Compound	Symmetry	System	Functional	Remark	Result
AgPtMn2	F222, #22	-	vdW-DF	-	density of electronic states g(E) within roughly 0.4 eV on either side of the Fermi level 0.641 states/eV per atom; spin polarisation of the electronic states near the Fermi level -46.02 %; highest spin magnetic moment among all atomic sites 3.867 μ_B
CrB-type ScSi	Cmcm	W substituting for Sc, 1 in 14	r²SCAN+SOC	-	density of electronic states g(E) within roughly 0.4 eV on either side of the Fermi level 0.480 states/eV per atom
Mg5Rh4Bi	P4/mmm	Pt substituting for Rh (14-fold site), 1 in 16	r²SCAN	-	density of electronic states g(E) within roughly 0.4 eV on either side of the Fermi level 0.433 states/eV per atom
Ni9Ga3BC2	P-3m1	-	EV93	-	density of electronic states g(E) within roughly 0.4 eV on either side of the Fermi level 0.546 states/eV per atom
Ni3Pd2PtFe4	P4mm, #99	-	LDA	-	density of electronic states g(E) within roughly 0.4 eV on either side of the Fermi level 0.969 states/eV per atom; spin polarisation of the electronic states near the Fermi level -41.95 %; highest spin magnetic moment among all atomic sites 2.743 μ_B
Zr6GaBi2	P-62m	neutral Bi vacancy, 27-atom cell	r²SCAN	-	density of electronic states g(E) within roughly 0.4 eV on either side of the Fermi level 0.625 states/eV per atom
La2Ir3CuP4	P-4m2	-	rev-vdW-DF2	-	density of electronic states g(E) within roughly 0.4 eV on either side of the Fermi level 0.416 states/eV per atom
AgPd4Ca2Sb3	P-4m2, #115	indium on the palladium site (site 1 of 3), 25% In doping	GGA-PBEsol	-	density of electronic states g(E) within roughly 0.4 eV on either side of the Fermi level 0.355 states/eV per atom
Ni3Pt	P63/mmc	-	r²SCAN+rVV10	-	density of electronic states g(E) within roughly 0.4 eV on either side of the Fermi level 1.139 states/eV per atom; spin polarisation of the electronic states near the Fermi level -72.73 %; highest spin magnetic moment among all atomic sites 0.844 μ_B
InTi3N2	P63/mmc, #194	neutral indium on the titanium site (6-fold site), supercell size: 48 atoms	GGA-PBEsol	-	density of electronic states g(E) within roughly 0.4 eV on either side of the Fermi level 0.531 states/eV per atom
C15 Bi2Rb	-	potassium on the rubidium site, 25% K doping	GGA-PBEsol	doubtful: the k-mesh, or the interpolation on it, may be too coarse	density of electronic states g(E) within roughly 0.4 eV on either side of the Fermi level 0.543 states/eV per atom
Ni3Co3FeMn	C2/m, #12	-	HSE	-	density of electronic states g(E) within roughly 0.4 eV on either side of the Fermi level 0.231 states/eV per atom; spin polarisation of the electronic states near the Fermi level -13.65 %; highest spin magnetic moment among all atomic sites 3.759 μ_B